Simulation summary

When a slab model of the tetragonal Hf0.5Zr0.5O2 (100) surface (P42/nmc, free-standing, 8 cation layers) (indexed on a 3.6 × 3.6 × 5.2 Å cell, Hf and Zr in alternate planes, at -3% biaxial strain, bare) is calculated with r2SCAN+rVV10 (remark: not checked against measurements; the film left that phase as it relaxed, and what it became depends on the search), the average Bader charge per cation in cation layer 1 from the higher-E_vac surface is 2.61 e, the average Bader charge per cation in cation layer 2 from the higher-E_vac surface is 2.65 e, the average Bader charge per cation in cation layer 3 from the higher-E_vac surface is 2.68 e, the average Bader charge per cation in cation layer 4 from the higher-E_vac surface is 2.67 e, the average Bader charge per cation in cation layer 5 from the higher-E_vac surface is 2.67 e and the average Bader charge per cation in cation layer 6 from the higher-E_vac surface is 2.68 e.
When a freestanding (111)-oriented HfO2 thin film 2 cation layers thick, cut from the ferroelectric orthorhombic Pca2_1 phase (polar axis c, with 4 × (O replaced by 2 F) on each face per 45 Å² cell, faces named by its polarization as cut) is calculated with r2SCAN+rVV10 (remark: not checked against measurements; the film left that phase as it relaxed, and what it became depends on the search; the phase may yet survive in DFT), the average Bader charge per cation in cation layer 1 from the P+ surface is 2.75 e and the average Bader charge per cation in cation layer 2 from the P+ surface is 2.74 e.
When a Pbcn ZrO2 (011) slab in vacuum (8 cation layers) (indexed on a 5.0 × 5.6 × 5.2 Å cell, with 3 H2O taken up on each face per 38 Å² cell) is calculated with r2SCAN+rVV10 (remark: not checked against measurements; the Pbcn crystal isn't quite a minimum; sensitive to the arrangement of H), the average Bader charge per cation in cation layer 1 from the higher-E_vac surface is 2.70 e, the average Bader charge per cation in cation layer 2 from the higher-E_vac surface is 2.69 e, the average Bader charge per cation in cation layer 3 from the higher-E_vac surface is 2.68 e, the average Bader charge per cation in cation layer 4 from the higher-E_vac surface is 2.69 e, the average Bader charge per cation in cation layer 5 from the higher-E_vac surface is 2.69 e and the average Bader charge per cation in cation layer 6 from the higher-E_vac surface is 2.68 e.